Simulation summary

crystal	symmetry	system	theory	remark	result	experimental value
Nb3Ru(1 0 0) slab	#71	t_film = 9.6 Å	optB88-vdW	doubtful: it includes the strain energy of another functional's geometry	surface energy γ 2.82 J/m²	-
TiPdGe	P-6m2	-	optPBE-vdW	-	average DOS within approximately ±0.4 eV of the Fermi level 0.646 states/eV per atom	-
ordered Hg0.125Zn0.875S0.875Te0.125	#6	-	DFT-HSE06	-	computed maximum gap around the Fermi energy 1.469 eV; computed E_LUMO − E_HOMO 1.469 eV	-
AgHg2AlS4	I-42m	-	DFT-PBEsol	-	heat of formation -0.48 eV atom⁻¹	-
chalcopyrite CuAlTe2	-	-	DFT-HSE06	-	mean atomic volume 27.7 A^3/atom	-
UO2F2	#166	2D slab, 4-layer-thick film	rVV10	-	energy of cleavage 0.26 J/m²	-
RuCo3(11-20) slab	#187	t_film = 6.4 Å	DFT-PBEsol	-	computed band gap Eg 0.00 eV	-
FePd2Zn	#123	-	HSE12s	-	average DOS within approximately ±0.2 eV of the Fermi level 0.225 states/eV per atom; spin polarization near EF -21.37 %; largest single-site spin moment (m_max) 3.579 μ_B	-
Zr4ZnN3	#194	neutral Zn self-interstitial (Zn_{i}), 48 atoms per supercell	DFT-HSE06	-	average DOS within approximately ±0.4 eV of the Fermi level 0.242 states/eV per atom	-
FeRhCoGa(1 1 0) slab	#216	t_film = 4.1 Å	DFT-r2SCAN	-	average nearest-neighbor distance ⟨dNN⟩ 2.462 Å; distance between the top and bottom atomic planes of the slab 2.390 Å; min. internuclear distance 2.435 Å	-
RbBa2BiO5	#71	-	DFT-PBEsol	-	mean atomic volume 18.7 A^3/atom	-
ZrPtSi	#186	neutral Pt monovacancy (VPt), 36 atoms per supercell	TM	-	average DOS within approximately ±0.4 eV of the Fermi level 0.273 states/eV per atom	-
Pt3TeS2Se3	#156	neutral Se self-interstitial (Se_{i}), 36 atoms per supercell	HSE06+D3(BJ)	-	average DOS within approximately ±0.4 eV of the Fermi level 0.137 states/eV per atom	-
La2Pt3As	#69	-	DFT-r2SCAN	-	a-axis lattice constant 8.073 Å; unit-cell parameter b 8.839 Å; lattice constant c 15.33 Å	-
Nb3VO10	#6	-	SOGGA	doubtful: it includes the strain energy of another functional's geometry	heat of formation -2.57 eV atom⁻¹	-
MgNiO3	Pnma	(100) surface, 7.7 Å film	HSEsol	doubtful: this k-mesh is coarse for a metal	electron affinity 6.26 eV	-
MgCr5Se8	#119	-	MVS	-	average DOS within approximately ±0.4 eV of the Fermi level 0.291 states/eV per atom; spin polarization near EF 99.96 %; largest single-site spin moment (m_max) 3.720 μ_B	-
AsP	R-3m	S substituting for P, 1 in 26	rVV10	-	energy of substitution 0.44 eV	-
Sb2S3	#2	Si on the Sb site (SiSb) (site 3 of 4), 1 in every 16 substituted	DFT (LDA)	doubtful: it includes the strain energy of another functional's geometry	energy of substitution 0.30 eV	-
BaMg8Al4	I4/mmm	neutral Ba interstitial, 52-atom cell, from the pure elements	optB88-vdW	doubtful: it includes the strain energy of another functional's geometry	energy of formation 3.02 eV	-
Ti4BN2	#63	neutral B monovacancy (VB), relative to the pure elements, supercell of 42 atoms	DFT-r2SCAN	-	energy of formation 2.04 eV	-
Sr2ZnWO6	#87	Sc on the Sr site (ScSr), 1 in every 6 substituted	DFT-r2SCAN	-	net μ_spin per cell 1 μ_B; largest single-site spin moment (m_max) 0.199 μ_B	-
Fe5Co	#164	-	DFT-r2SCAN	-	mean atomic volume 11.5 A^3/atom	-
vysotskite (PdS)	P42/m	-	DFT-HSE06	-	computed maximum gap around the Fermi energy 0.877 eV; computed E_LUMO − E_HOMO 0.877 eV	band gap = 1.6 eV (approximate, n-type)